MgGa2TeSe3 (P1) was studied in r2SCAN+rVV10, where its maximum phonon frequency equals 307 1/cm, its ωLO,max at Γ equals 307 1/cm, its average phonon frequency ⟨ω⟩ equals 162 1/cm, its Debye temperature from the mean lattice vibrational frequency equals 310 K, its maximum phonon gap width Δω_max equals 23 1/cm and its zero-point vibrational energy (ZPVE) equals 30.1 meV/atom. Within r2SCAN meta-GGA, BiScO3 (R3c) is found to have a maximum phonon frequency of 668 1/cm, an average phonon frequency ⟨ω⟩ of 302 1/cm, a Debye temperature from the mean lattice vibrational frequency of 579 K, a maximum phonon gap width Δω_max of 71 1/cm, a zero-point vibrational energy (ZPVE) of 56.1 meV/atom and a mass-specific isochoric heat capacity at 298 K of 0.338 J g⁻¹ K⁻¹. Within r2SCAN meta-GGA, Sr2SnO2S2 (C2/m) is found to have a maximum phonon frequency of 671 1/cm, an ωLO,max at Γ of 671 1/cm, an average phonon frequency ⟨ω⟩ of 234 1/cm, a Debye temperature from the mean lattice vibrational frequency of 450 K, a maximum phonon gap width Δω_max of 122 1/cm and a zero-point vibrational energy (ZPVE) of 43.6 meV/atom. Within r2SCAN meta-GGA, Y3AuO6 (P-1) is found to have a maximum phonon frequency of 686 1/cm, an ωLO,max at Γ of 686 1/cm, an average phonon frequency ⟨ω⟩ of 326 1/cm, a Debye temperature from the mean lattice vibrational frequency of 626 K, a maximum phonon gap width Δω_max of 0 1/cm and a zero-point vibrational energy (ZPVE) of 60.7 meV/atom. Within r2SCAN meta-GGA, double perovskite Sr2InTaO6 is found to have a maximum phonon frequency of 813 1/cm, an average phonon frequency ⟨ω⟩ of 305 1/cm, a Debye temperature from the mean lattice vibrational frequency of 586 K, a maximum phonon gap width Δω_max of 99 1/cm, a zero-point vibrational energy (ZPVE) of 56.8 meV/atom and a mass-specific isochoric heat capacity at 298 K of 0.357 J g⁻¹ K⁻¹. InSbSe (Pm) was studied in r2SCAN+rVV10, where its maximum phonon frequency equals 221 1/cm, its ωLO,max at Γ equals 221 1/cm, its average phonon frequency ⟨ω⟩ equals 123 1/cm, its Debye temperature from the mean lattice vibrational frequency equals 236 K, its maximum phonon gap width Δω_max equals 32 1/cm and its zero-point vibrational energy (ZPVE) equals 22.8 meV/atom. Ca6InO8 (Fm-3m) was studied in r2SCAN meta-GGA (remark: may be too low, without LO-TO splitting), where its maximum phonon frequency equals 484 1/cm. In the lab, CuInS2 (chalcopyrite, I-42d) shows a Debye temperature of 273 K (low-temperature limit, T to 0 K). CuInS2 (Pna21) was studied in r2SCAN meta-GGA, where its maximum phonon frequency equals 338 1/cm, its ωLO,max at Γ equals 338 1/cm, its average phonon frequency ⟨ω⟩ equals 189 1/cm, its Debye temperature from the mean lattice vibrational frequency equals 364 K, its maximum phonon gap width Δω_max equals 87 1/cm and its zero-point vibrational energy (ZPVE) equals 35.2 meV/atom. Within r2SCAN+rVV10, C8H10N2 (P21/c) is found to have a maximum phonon frequency of 3092 1/cm, an average phonon frequency ⟨ω⟩ of 1233 1/cm, a Debye temperature from the mean lattice vibrational frequency of 2365 K, a maximum phonon gap width Δω_max of 788 1/cm, a zero-point vibrational energy (ZPVE) of 229.3 meV/atom and a mass-specific isochoric heat capacity at 298 K of 1.25 J g⁻¹ K⁻¹. Within r2SCAN+U, MgCoGe2O6 (P-1) is found to have a maximum phonon frequency of 891 1/cm, an ωLO,max at Γ of 880 1/cm, an average phonon frequency ⟨ω⟩ of 401 1/cm, a Debye temperature from the mean lattice vibrational frequency of 769 K, a maximum phonon gap width Δω_max of 74 1/cm and a zero-point vibrational energy (ZPVE) of 74.6 meV/atom. LaNbO4 (P2/c) was studied in r2SCAN meta-GGA, where its maximum phonon frequency equals 823 1/cm, its ωLO,max at Γ equals 823 1/cm, its average phonon frequency ⟨ω⟩ equals 343 1/cm, its Debye temperature from the mean lattice vibrational frequency equals 658 K, its maximum phonon gap width Δω_max equals 0 1/cm and its zero-point vibrational energy (ZPVE) equals 63.8 meV/atom. lanarkite (Pb2O(SO4)) was studied in r2SCAN meta-GGA, where its maximum phonon frequency equals 1169 1/cm, its ωLO,max at Γ equals 1167 1/cm, its average phonon frequency ⟨ω⟩ equals 379 1/cm, its Debye temperature from the mean lattice vibrational frequency equals 727 K, its maximum phonon gap width Δω_max equals 361 1/cm and its zero-point vibrational energy (ZPVE) equals 70.4 meV/atom. Within r2SCAN+U, AgCoIrF6 (P-31c) is found to have a maximum phonon frequency of 526 1/cm, an average phonon frequency ⟨ω⟩ of 261 1/cm, a Debye temperature from the mean lattice vibrational frequency of 500 K, a maximum phonon gap width Δω_max of 48 1/cm, a zero-point vibrational energy (ZPVE) of 48.5 meV/atom and a mass-specific isochoric heat capacity at 298 K of 0.404 J g⁻¹ K⁻¹. omeiite (OsAs2) (Pnnm) was studied in r2SCAN meta-GGA, where its maximum phonon frequency equals 322 1/cm, its average phonon frequency ⟨ω⟩ equals 201 1/cm, its Debye temperature from the mean lattice vibrational frequency equals 385 K, its maximum phonon gap width Δω_max equals 0 1/cm, its zero-point vibrational energy (ZPVE) equals 37.4 meV/atom and its mass-specific isochoric heat capacity at 298 K equals 0.202 J g⁻¹ K⁻¹. Within r2SCAN+U, stillwellite-(Ce) (CeSiBO5) is found to have a maximum phonon frequency of 1159 1/cm, an ωLO,max at Γ of 1145 1/cm, an average phonon frequency ⟨ω⟩ of 521 1/cm, a Debye temperature from the mean lattice vibrational frequency of 999 K, a maximum phonon gap width Δω_max of 27 1/cm and a zero-point vibrational energy (ZPVE) of 96.9 meV/atom. Within r2SCAN+U, CrSbO5 (C2/c) is found to have a maximum phonon frequency of 943 1/cm, an ωLO,max at Γ of 936 1/cm, an average phonon frequency ⟨ω⟩ of 409 1/cm, a Debye temperature from the mean lattice vibrational frequency of 786 K, a maximum phonon gap width Δω_max of 158 1/cm and a zero-point vibrational energy (ZPVE) of 76.2 meV/atom.